Simulation summary

Hf2ScKO6 (#121) by DFT-PBEsol -> mean atomic volume 12 Å³ per atom
ZnCdSeTe (#156), (0001)-plane biaxial strain: +0.5% by DFT-PBEsol -> mean atomic volume 28 Å³ per atom
HfWO5 (I4mm) by PET-MAD-S 1.6 (machine-learned potential) -> mean atomic volume 19 Å³ per atom
La2FeSiO6 (P4/mmm) by MACE-MPA-0 (machine-learned potential) -> mean atomic volume 12 Å³ per atom